First-principles data

rhombohedral GeSb2Te4 (R3m), 2D sheet, 1L by hybrid DFT (HSE06) => calculated band-gap energy 0.61 eV
high-temperature clinoenstatite (MgSiO3), (001) facet, t_film = 9.8 Å by PBE+D3 => VBM depth below vacuum 6.05 eV
orthorhombic MgZnSiO4 (I212121) by MACE-MPA-0+D3(BJ) (machine-learned potential) => compression modulus 104 GPa
orthorhombic SnGeSiN4 (Imma), aluminum atom occupying a germanium lattice site, 1 out of 4 by PET-OMat-S (machine-learned potential) => energy of substitution -1.54 eV
rhombohedral In5P4Sb (R3m), (11-20) facet, t_film = 8.5 Å by vdW-DF-cx => VBM depth below vacuum 4.92 eV
tetragonal MgCdS2 (I-42d), neutral hydrogen interstitial, calculated in a cell of 32 atoms by DFT (r2SCAN) => calculated width of the largest electronic gap close to EF 2.430 eV, calculated energy gap between occupied and unoccupied states 0.000 eV
Ta2NbV3N6 (P31m) by PET-MAD-S 1.6 (machine-learned potential) => enthalpy of formation -1.00 eV per atom
orthorhombic Zr3SiO8 (Cmmm), neutral vacancy on the zirconium sublattice (site 1 of 2), vs. pure elements, 24 atoms/cell by WC (remark: doubtful: it includes the strain energy of another functional's geometry) => formation energy 14.76 eV
rhombohedral AgAl6 (R-3), (11-20) facet, t_film = 7.5 Å by DFT (LDA) (remark: doubtful: it includes the strain energy of another functional's geometry) => surface energy per unit area 1.08 J m-2
hexagonal HfNi2Sb (P63/mmc), (10-10) facet, t_film = 3.7 Å by RPBE => work function φ 3.05 eV
tetragonal LiBeP (P4/nmm) by r²SCANh => calculated width of the largest electronic gap close to EF 2.015 eV, calculated energy gap between occupied and unoccupied states 2.015 eV
L10 MnGa (P4/mmm), (110) surface, 7.7 Å film by DFT (PBE) => surface energy per unit area 1.43 J m-2
orthorhombic Ni2GeSi (Pmn21), (100) facet, t_film = 10.1 Å by DFT (PBE) => work function φ 4.79 eV
anatase TiO2, (110) facet, t_film = 6.6 Å by r²SCAN+rVV10 (remark: doubtful: it includes the strain energy of another functional's geometry) => surface energy per unit area 1.74 J m-2; vs lab value: TiO2 (anatase, I41/amd): mean surface energy 0.74 J/m² (anhydrous surface)
NbWS3Se (P3m1), neutral Se-on-S antisite (site 1 of 3), 24-atom cell by PBE+D3(BJ) => average outward relaxation of the first-neighbor shell around the defect 0.027 Å, maximum displacement of a host atom from its unrelaxed position 0.027 Å
C1b MnAuSb, iron atom occupying a manganese lattice site, 1 out of 8 by DFT (PBEsol) (remark: not the ground state) => energy of substitution 0.84 eV